Computed values

When ordered Ta1.5Nb1.5GaN (Cm) is calculated with r2SCAN-L, the volume per atom is 14 Å³/atom.
We ran DFT-r2SCAN on neutral lithium on the antimony site in Li2PdSb (F-43m) (periodic cell with 32 atoms) and found that its average displacement of first-nearest-neighbor atoms away from the defect site is 0.039 Å and its maximum host-atom displacement Δr_max is 0.104 Å.
When ordered Mg0.125Hg0.875S0.25Te0.75 (Pm) is calculated with PET-OMat-S (machine-learned potential) (remark: doubtful: the cell and its end members may not have kept one structure), the E_mix (ref. Mg4STe3 and Hg4STe3, both R3m) is -27.04 meV atom⁻¹.
We ran DFT-PBEsol on SrAuAs (I41md) and found that its ΔHf is -0.9 eV/atom.